Computed values

compound; symmetry; theory; result
K2LiCoF6; Immm; DFT-HSE06; "magnitude of the largest Co magnetic moment within atomic spheres 3.21 Bohr magnetons; magnitude of the largest F magnetic moment within atomic spheres 0.11 Bohr magnetons"
monoclinic Br12CdMn5; C2/m; DFT-HSE06; magnitude of the largest Mn magnetic moment within atomic spheres 4.57 Bohr magnetons
triclinic Ag3CaCl6; P-1; DFT-HSE06; "magnitude of the largest Ag magnetic moment within atomic spheres 0.39 Bohr magnetons; magnitude of the largest Cl magnetic moment within atomic spheres 0.12 Bohr magnetons"
Ni5PdTe8; F-43m; DFT-HSE06; "magnitude of the largest Ni magnetic moment within atomic spheres 0.78 Bohr magnetons; magnitude of the largest Pd magnetic moment within atomic spheres 0.17 Bohr magnetons"
orthorhombic Br3FMnTl2; Immm; DFT-HSE06; magnitude of the largest Mn magnetic moment within atomic spheres 4.11 Bohr magnetons
MoP2O7; Pa-3; DFT-HSE06; magnitude of the largest Mo magnetic moment within atomic spheres 1.12 Bohr magnetons
Ba2MnNbO6; Pnma; DFT-HSE06; magnitude of the largest Mn magnetic moment within atomic spheres 3.36 Bohr magnetons
monoclinic BaCaCrF7; P21/c; DFT-HSE06; magnitude of the largest Cr magnetic moment within atomic spheres 2.41 Bohr magnetons
Cu3Zn(P2O7)2; P21/c; DFT-HSE06; magnitude of the largest Cu magnetic moment within atomic spheres 0.80 Bohr magnetons
SrAg2MnV2O8; C2/c; DFT-HSE06; magnitude of the largest Mn magnetic moment within atomic spheres 4.18 Bohr magnetons
monoclinic F19Fe3Sr5; Cc; DFT-HSE06; "magnitude of the largest Fe magnetic moment within atomic spheres 4.12 Bohr magnetons; magnitude of the largest F magnetic moment within atomic spheres 0.11 Bohr magnetons"
PbCd2Ni2O6; C2/m; DFT-HSE06; magnitude of the largest Ni magnetic moment within atomic spheres 1.70 Bohr magnetons
trigonal BaO6RhTe; P312; DFT-HSE06; "magnitude of the largest Rh magnetic moment within atomic spheres 0.54 Bohr magnetons; magnitude of the largest O magnetic moment within atomic spheres 0.12 Bohr magnetons"
trigonal K3O6Os2Rb; P-3; DFT-HSE06; "magnitude of the largest Os magnetic moment within atomic spheres 0.73 Bohr magnetons; magnitude of the largest O magnetic moment within atomic spheres 0.18 Bohr magnetons"
orthorhombic F3OW; P212121; DFT-HSE06; magnitude of the largest W magnetic moment within atomic spheres 0.41 Bohr magnetons
monoclinic Br8Fe2Sb; C2/m; DFT-HSE06; "magnitude of the largest Fe magnetic moment within atomic spheres 3.63 Bohr magnetons; magnitude of the largest Br magnetic moment within atomic spheres 0.12 Bohr magnetons"
triclinic FeLi4O12Te2V; P1; DFT-HSE06; magnitude of the largest Fe magnetic moment within atomic spheres 4.01 Bohr magnetons
triclinic Na2MnU2(C2O4)6·4H2O; P-1; DFT-HSE06; "magnitude of the largest Mn magnetic moment within atomic spheres 4.30 Bohr magnetons; magnitude of the largest U magnetic moment within atomic spheres 1.75 Bohr magnetons"
orthorhombic O6U2Y; Imm2; DFT-HSE06; magnitude of the largest U magnetic moment within atomic spheres 1.68 Bohr magnetons
monoclinic BaF8HgNa2; P2/m; DFT-HSE06; "magnitude of the largest Hg magnetic moment within atomic spheres 0.56 Bohr magnetons; magnitude of the largest F magnetic moment within atomic spheres 0.24 Bohr magnetons"
monoclinic CoF6InRb; C2/c; DFT-HSE06; magnitude of the largest Co magnetic moment within atomic spheres 2.62 Bohr magnetons
PaS2; P-62m; DFT-HSE06; magnitude of the largest Pa magnetic moment within atomic spheres 0.89 Bohr magnetons
RbBiNiCl6; P312; DFT-HSE06; magnitude of the largest Ni magnetic moment within atomic spheres 1.71 Bohr magnetons
cubic Br3CrTl; Pm-3m; DFT-HSE06; magnitude of the largest Cr magnetic moment within atomic spheres 3.67 Bohr magnetons